Simulation summary

r²SCAN gives the point defect V_Sn[0] (next to 8 Ag and 4 Cu) in NiAg5Cu6Sn4 in Pm (32-atom simulation cell) a density of states within about 0.4 eV of the Fermi level of 0.327 states/eV per atom. HSE06 gives the point defect Ni_Cu (13-fold site) in TaCu3 in P4/mmm (1 out of 24) a density of states within about 0.4 eV of the Fermi level of 0.477 states/eV per atom. MGGAC predicts that NbW3S4Te4 in Pm has a density of states within about 0.4 eV of the Fermi level of 0.342 states/eV per atom. vdW-DF-cx gives Ti7VSi8 in Pmmm a density of states within about 0.4 eV of the Fermi level of 0.647 states/eV per atom. LDA gives the point defect Au_Pt[0] in PtAu in P63/mmc (48-atom simulation cell) a density of states within about 0.4 eV of the Fermi level of 0.686 states/eV per atom. vdW-DF3-opt1 predicts that the point defect Ag_Si in Nb3Si2 in P4/mbm (1 out of 12) has a density of states within about 0.4 eV of the Fermi level of 0.546 states/eV per atom. HISS gives a neutral H interstitial in Zr3C2 in R-3m (35-atom cell) a density of states within about 0.4 eV of the Fermi level of 0.399 states/eV per atom. HSE06 gives a neutral Y vacancy (6-fold site) in Y3Si2 in P4/mbm (30-atom cell) a density of states within about 0.4 eV of the Fermi level of 0.476 states/eV per atom. r2SCAN+rVV10 gives the point defect B_i[0] in YNiGe in Pnma (24-atom simulation cell) a density of states within about 0.4 eV of the Fermi level of 0.460 states/eV per atom. HISS gives the point defect Mo_Hf[0] in HfTiMoCu in P4mm (32-atom simulation cell) a density of states within about 0.4 eV of the Fermi level of 0.680 states/eV per atom. LDA predicts that Ti7MoC4 in R3m has a density of states within about 0.4 eV of the Fermi level of 0.678 states/eV per atom. AM05+U+SOC gives the point defect La_Nb in 2H-niobium(IV) sulfide (1 out of 8) a density of states within about 0.4 eV of the Fermi level of 0.649 states/eV per atom. r2SCAN+SOC predicts that the point defect V_Pt[0] (site 2 of 3) in Mg3RhPt2 in P-3m1 (48-atom simulation cell) has a density of states within about 0.4 eV of the Fermi level of 0.264 states/eV per atom. LAK gives a neutral Sr vacancy in SrNbO3 in I4/mcm (40-atom cell) a density of states within about 0.4 eV of the Fermi level of 0.245 states/eV per atom. PBEsol gives K2BaCuN6O12 in Fmmm a density of states within about 0.4 eV of the Fermi level of 0.131 states/eV per atom, a spin polarisation near the Fermi level of -31.06 % and a largest spin moment on one atom of 0.481 μB. HSE06 gives Nb4MoSi3 in C2/c a density of states within about 0.4 eV of the Fermi level of 0.463 states/eV per atom. r²SCAN gives a neutral Mo vacancy (next to 6 Mo and 6 Pt) in Mo5Pt4 in I4/mmm (27-atom cell) a density of states within about 0.4 eV of the Fermi level of 0.839 states/eV per atom. AM05 predicts that Mg2Zn2S3Se in P4/mmm has a density of states within about 0.4 eV of the Fermi level of 0.193 states/eV per atom, a shear modulus (Hill average) of 51.43 GPa, a Young's modulus (Hill average) of 126.7 GPa, an elastic constant C11 of 153.1 GPa, an elastic constant C12 of 37.93 GPa and an elastic constant C13 of 41.53 GPa. HISS predicts that Mg2Rh5NiB2 in P4/mbm has a density of states within about 0.4 eV of the Fermi level of 0.236 states/eV per atom, a spin polarisation near the Fermi level of -4.49 % and a largest spin moment on one atom of 1.423 μB. HSE06 gives Cd substituting for Al (site 3 of 3) in Ca2Ag4Al5 in Fmmm (1 in 15) a density of states within about 0.4 eV of the Fermi level of 0.267 states/eV per atom. optB86b-vdW predicts that the point defect Mg_i[0] in MgCr5S8 in I-4m2 (28-atom simulation cell) has a density of states within about 0.4 eV of the Fermi level of 0.273 states/eV per atom, a spin polarisation near the Fermi level of 31.94 %, a net spin moment of the cell of 33.51 μB and a largest spin moment on one atom of 3.522 μB. HSE06 predicts that a neutral La vacancy (16-fold site) in La3Pt7Ag2 in C2/m (36-atom cell) has a density of states within about 0.4 eV of the Fermi level of 0.416 states/eV per atom. HSE06+D3(BJ) gives a neutral S vacancy (site 4 of 4) in Ti3S4Se2 in P3m1 (36-atom cell) a density of states within about 0.4 eV of the Fermi level of 0.234 states/eV per atom. LDA gives TiRuSi in Pnma a density of states within about 0.4 eV of the Fermi level of 0.600 states/eV per atom.